Computed values

Q: What does HSE06//r²SCAN+rVV10 give for a lone Si adatom on an octahedrally coordinated (1T) PtS2 monolayer (remark: the same calculation in r2SCAN+rVV10 missed its lab check on barriers)?
A: The lowest hopping diffusion barrier is 0.193 eV.

Task: estimate the ωB97X-D3(BJ) result for the post-reaction complex of the ligand exchange MoO2I2 + Al(C2H5)3 → MoO2(C2H5)I + Al(C2H5)2I in the gas phase (singlet state).
Answer: relative entropy at 298 K and 1 bar (vs. separated reactants) -200.1 J/(mol K), length of the additional O-Al bond between the two reactants 1.87 Å, O-Al Mayer bond order (extra bond between the reactants) 0.61 and Hirshfeld fragment charge (first reactant) -0.02 e

Task: estimate the rev-vdW-DF2 result for inward diffusion of F at the Si/Ti-terminated Ti5Si3(0001) surface (the most weakly bound atom of an adsorbed layer of 4.2 F atoms/nm² (2 per cell), with the others left on the surface, from its most stable site on the surface to that up to 2.15 Å deep) (remark: not checked against measurements; the saddle leads to a state with another adatom moved).
Answer: zero-point-exclusive overall barrier height 1.59 eV, ZPE correction to Ea 0 eV and ν0(300 °C) 1.7e+12 s⁻¹

Task: estimate the rev-vdW-DF2 result for chd adsorbed on Rh(111) precovered with 1.9 (EtCp) per nm² (1.57 nm² cell, chd: 1,3-cyclohexadiene) (remark: this method missed its lab check on clean surfaces; the clean surface's cell may differ in width).
Answer: change in adsorption energy relative to the clean surface (positive = weaker binding) 0.34 eV

Task: estimate the r²SCAN on r²SCAN+rVV10 geometries result for an S atom (bonded to 2 Si and Ti of the surface) of reacted SF4 (split into S (on Si and Ti), 3 × F (on Ti) and F (on Si and Ti)) on bare C54-phase TiSi2(001) (adsorption density 0.64 nm⁻²) (remark: the thin slab distorts; the surface is metastable, as it has a lower form; other products may be lower).
Answer: net Bader charge of the sulfur atom in the ground state -1.25 e, final-state Bader charge of S, including the core-hole charge -0.86 e and increase in the adsorbate's Bader electron population with the core hole (an overestimate of the charge transfer) 0.63

Task: estimate the r²SCAN result for W substituting for Hf near the a-HfO2/a-InGaZn4O7 interface (d = 0.6 Å from interface 1 into a-HfO2, local coordination 5 × O) (remark: one site in one model; shallow levels aren't counted).
Answer: only stable charge state within the gap of amorphous InGaZn4O7 2 e

Task: estimate the HSE06 on r²SCAN+rVV10 geometries result for polar orthorhombic (Pca21) ZrO2 ((011) film at -1% biaxial strain, uniform polarization reversal with the polar and spacer layers swapping roles) (remark: not checked against measurements).
Answer: ferroelectric switching barrier 38.5 meV per formula unit

Task: estimate the LAK on r²SCAN geometries result for an O atom (bonded to 3 Ga at 1.88 to 1.92 Å) in In-Ga-O in the amorphous phase (In:Ga at. ratio 1:2) (pristine, quenched model 4) (remark: such values missed their lab check; a learned potential made the glass).
Answer: oxygen-17 quadrupolar coupling C_Q 4.76 MHz

Task: estimate the DD-PBE0 result for oxygen interstitial in a-Ga2O3 (per-site values, averaged) (remark: a learned potential made the glass; not checked against measurements; a lower hop is often missed).
Answer: lowest single-hop barrier (charge -2, the spare oxide ion moves on) 1.02 eV

Task: estimate the r²SCAN ΔSCF on r²SCAN+rVV10 geometries result for a C atom (bonded to H and 3 F) of intact adsorbed CHF3 on bare monoclinic-phase HfO2 (-111) substrate (adsorption density 0.76 nm⁻²) (remark: not checked against measurements; less sure, as electrons probably drifted into a level that the hole pulls down).
Answer: C 1s core-level shift relative to C bonded to H and 3 F in gas-phase CHF3 -1.12 eV and final-state effect on the C 1s BE shift, referenced to C bonded to H and 3 F in the gas-phase CHF3 molecule -1.64 eV

Q: What does ωB97M-V//r²SCAN+rVV10 give for SiMe3Cl adsorbed on α-quartz SiO2(10-10) with 7.6 vicinal silanols per nm² (molecularly adsorbed at 0.76 per nm²) (remark: the same calculation in r2SCAN+rVV10 missed its lab check)?
A: The adsorption energy, negative when adsorption is favourable is -0.47 eV.

Q: What does RPBE//r²SCAN+rVV10 give for the reaction Sb(CH3)3(g) → Sb(CH3)2* + CH3* (dissociative adsorption; Sb(CH3)2 goes to the As atom and CH3 to the In atom) at two bonded surface atoms (bare In and bare As) on clean (110) face of InAs (1.57 nm² slab cell) (remark: r2SCAN+rVV10 missed its lab check on barriers; a higher saddle may lie on the way)?
A: The activation energy from the adsorbed state is 1.88 eV, the apparent activation energy (TS relative to the separated reactants) is 1.75 eV and the Ea,rev is 1.72 eV.

Q: What does harmonic transition-state theory on RPBE//rev-vdW-DF2 give for the reaction Al(CH3)2Cl* → Al(CH3)Cl* + CH3* on Al-terminated RuAl(100) precovered with 1.9 tmm per nm² (1.07 nm² cell, tmm: trimethylenemethane) (remark: the barrier may be too high, as the path starts above the reactants' lowest state; no saddle, and the path may rise further; may be too fast, as any rise to the separated fragments isn't counted)?
A: The 200 °C forward rate constant, log10(k/s⁻¹) is -0.6, the 300 °C forward rate constant, log10(k/s⁻¹) is 1.6, the 400 °C forward rate constant, log10(k/s⁻¹) is 3.2 and the log10 γ (reaction probability per gas-phase collision with the surface, no blocking by the layer, 300 °C) is -13.3.

Q: What does HSE06 + transition-state theory with a kT/h prefactor give for a regular Si-O bond near the interface of SiO2-covered polar 4H-SiC faces (model 3) (0.2 Å into the amorphous SiO2 from interface 1, the Si face, (0001), of 4H-SiC against SiO2, total charge 0, reaction: Si-O + NH3 → Si-NH2 + H-O) (remark: one path at one site in one model; the bonds that change differ from those named; not checked against measurements)?
A: The log10(k_forward [s⁻¹]), ZPE included, at 125 °C is -13.0, the log10(k_forward [s⁻¹]), ZPE included, at 400 °C is -2.2, the log10 of the ZPE-corrected reverse rate constant in s⁻¹ at 125 °C is -0.6 and the log10 of the ZPE-corrected reverse rate constant in s⁻¹ at 400 °C is 5.2.

Q: What does LAK on r²SCAN geometries give for an O atom (bonded to 1 Ga and 2 Zn at 1.81 to 1.92 Å) (the lower in coupling of 2 such) in Ga-Zn-O in the amorphous phase (Ga:Zn at. ratio 1:5) (pristine, quenched model 6) (remark: such values missed their lab check; a learned potential made the glass)?
A: The oxygen-17 quadrupolar coupling C_Q is 3.91 MHz.

Q: What does r²SCAN give for an O atom (bonded to 3 Ga; 2.83 Å from the defect) at interstitial H (charge -1; as H on metal; nearest metals Ga at 1.5 Å, Ga at 3.0 Å, Ga at 3.0 Å, Ga at 3.2 Å and Ga at 3.3 Å) in In-Ga-O in the amorphous phase (In:Ga at. ratio 1:5) (remark: not checked against measurements; a learned potential made the glass; usually not the lowest form at this charge; without the cell's charged background, about 0.2 eV higher per unit of positive charge; with the core hole its sign may differ)?
A: The initial-state chemical shift of the O 1s binding energy from its mean in the defect-free film is -0.43 eV and the initial-state oxygen 1s core-electron binding energy minus that of the same atom without the defect is -0.26 eV.

Q: What does RPBE//r²SCAN+rVV10 give for the reaction PCl2* → PCl* + Cl* (decomposition of an adsorbed fragment; the group's Cl moves to a surface Ge atom that is two bonds from its site, and its P atom bonds to a surface Ge atom that is bonded to its site) at neighbouring atoms of two dimers in one row (Ge-PCl2 and Ge-Cl) on clean Ge(001)-(2×1) apart from the reaction site (2.56 nm² slab cell) (remark: r2SCAN+rVV10 missed its lab check on barriers; a spin crossing wasn't calculated)?
A: The activation energy Ea is 0.64 eV and the Ea,rev is 0.95 eV.

Q: What does LAK on r²SCAN geometries give for GaAlAs2 (P-4m2) with Be on 12.5% of the Al sites (1.4×10²¹ cm⁻³) (ordered alloy, periodic array of neutral dopants, at the undoped r2SCAN lattice, no spin-orbit coupling) (remark: not checked against measurements)?
A: The VBM position above EF is 0.285 eV and the conduction band edge energy measured from the Fermi level is 2.022 eV.

Q: What does optB88-vdW on rev-vdW-DF2 geometries give for an ordered monolayer of the phosphonic acid C18H39O3P (R-PO(OH)2 → RPO3H* + ½ H2, R = octadecyl) on clean (100) facet of ZrN (3.18 × 10¹⁴ molecules/cm², 1 per cell) (remark: not checked against measurements)?
A: The monolayer formation energy per molecule from the uncoated substrate and the vapor (negative values favorable) is -6.05 eV.

Q: What does G0W0@ωB97X-D3(BJ)//ωB97X-D3(BJ) give for gaseous SeHMe (name: hydrido(methyl)selenium)?
A: The binding energy of occupied level 1, counted from the highest, with levels of like energy grouped is 8.9 eV, the binding energy of occupied level 2, counted from the highest, with levels of like energy grouped is 11.7 eV, the binding energy of occupied level 3, counted from the highest, with levels of like energy grouped is 13.3 eV and the binding energy of occupied level 4, counted from the highest, with levels of like energy grouped is 15.2 eV.

Task: estimate the HSE06 on r²SCAN+rVV10 geometries result for wurtzite AlN with Mg on 8.33% of the cation sites and Zr on 8.33% of the cation sites ((0001) film at -2% biaxial strain, one quasi-random Al40Mg4Zr4N48 cell, uniform polarization reversal through the layered hexagonal structure).
Answer: theoretical band gap Eg (at the transition state) 2.8 eV

Task: estimate the HISS result for N_O close to the interface of the a-SiO2/a-InGaZnO4 heterostructure, model no. 2 (3.5 Å from interface 1 on the amorphous InGaZnO4 side) (remark: one site in one model; one charge is only metastable; the defect moves or rebonds away from this site; includes a wider rearrangement of the stack; an unsure charge correction; the same calculation in HSE06 missed its lab check).
Answer: E(+6/+5) − EV, with EV of amorphous InGaZnO4 -1.29 eV

Q: What does LAK on r²SCAN geometries give for diamond (space group Fd-3m) doped with 1.56 at.% substitutional tin on carbon sites (2.8×10²¹ atoms/cm³) (periodically repeated neutral dopants, lattice constants fixed at the undoped r2SCAN values, no SOC) (remark: not checked against measurements)?
A: The dopant-induced shift of the lowest CBM sublevel is -0.100 eV, the spectral weight of the lowest level of the split conduction band edge is 48 %, the doping-induced energy shift of the second level from the bottom of the split CB edge manifold is 0.041 eV and the spectral weight of the second-lowest level of the split conduction band edge is 42 %.

Task: estimate the ωB97X-D3(BJ) result for the gas-phase abstraction Sc(MeCp)3 + CH3 → Sc(cyclo[C(CH2)CHCHCHCH])(MeCp)2 + CH4.
Answer: ΔS_rxn at 298 K and 1 bar -7.9 J/(mol K) and change in zero-point energy on reaction 5.9 kJ/mol